Formula & Space group & Case & Functional & Remark & Result \\
\hline
bare (110) surface of rutile GeO₂ & - & top Ge atom (originally bonded to 5 O) carrying 1 acac (the surface has 1 H on its O atoms), 1.43 nm² cell & r²SCAN+rVV10 & sensitive to the slab's thickness & Bader charge of the Ge atom 2.61 e; total Bader charge of the ligands -0.61 e; outward displacement of the Ge atom 0.21 Å; length of the Ge atom's shortest bond to the surface 1.87 Å; number of the Ge atom's remaining bonds to the surface 5 \\
ordered Ga₀.₈₇₅Al₀.₁₂₅As & F-43m, No. 216 & germanium on the arsenic site (GeAs), an ordered alloy, on the 16e site with 4 Ga neighbours at a mean 2.46 Å & r2SCAN meta-GGA & - & Bader charge of the Ge atom (defect charge -1) -0.43 e \\